First-principles data

With r²SCAN, we obtain for ZrAu2Zn in Fm-3m a real part of the dielectric constant at a wavelength of 633 nm of 0.35 and an ε″(633 nm) of 14.

Calculations on InTi3Se6 in P-3m1 with r2SCAN+rVV10 yield a real part of the dielectric constant at a wavelength of 633 nm of 1.5 and an ε″(633 nm) of 12.

With r²SCAN, we obtain for CaPdGa2Al4 in P4/mmm a real part of the dielectric constant at a wavelength of 633 nm of 2.3 and an ε″(633 nm) of 16.

Calculations on Ca2IrGe2 in C2/m with r²SCAN yield a real part of the dielectric constant at a wavelength of 633 nm of 6.6 and an ε″(633 nm) of 14.

With r²SCAN, we obtain for Sc5GeS4 in I4/m a real part of the dielectric constant at a wavelength of 633 nm of 4.4 and an ε″(633 nm) of 5.8.

Calculations on SnGeS2 in Pmm2 with r²SCAN yield a real part of the dielectric constant at a wavelength of 633 nm of 19 and an ε″(633 nm) of 17.

Calculations on Au6Ga2Sb in C2/m with r²SCAN yield a real part of the dielectric constant at a wavelength of 633 nm of -23 and an ε″(633 nm) of 22.

With r²SCAN, we obtain for Li2Mg8Ni in C2/m a real part of the dielectric constant at a wavelength of 633 nm of -26 and an ε″(633 nm) of 26.

Calculations on Zr6Ti12O in R-3m with r²SCAN yield a real part of the dielectric constant at a wavelength of 633 nm of -0.92 and an ε″(633 nm) of 29.

With r²SCAN, we obtain for L12 U3Si a real part of the dielectric constant at a wavelength of 633 nm of -13 and an ε″(633 nm) of 33.

Calculations on Y2Ag2Sn3 in Cmcm with r²SCAN yield a real part of the dielectric constant at a wavelength of 633 nm of 4.0 and an ε″(633 nm) of 24.

Calculations on Ba2Pt2GaSn3 in Cm with r²SCAN yield a real part of the dielectric constant at a wavelength of 633 nm of 1.3 and an ε″(633 nm) of 14.

Calculations on LaPd4Al6 in P-6m2 with r²SCAN yield a real part of the dielectric constant at a wavelength of 633 nm of -7.3 and an ε″(633 nm) of 16.

With r²SCAN, we obtain for ordered LaGa0.5Al1.5 in Pmm2 a real part of the dielectric constant at a wavelength of 633 nm of 4.6 and an ε″(633 nm) of 16.

Calculations on Sc3RuCu2 in P4/mmm with r²SCAN yield a real part of the dielectric constant at a wavelength of 633 nm of 0.27 and an ε″(633 nm) of 13.

With r²SCAN, we obtain for YFe4Zn in F-43m a real part of the dielectric constant at a wavelength of 633 nm of -3.8 and an ε″(633 nm) of 18.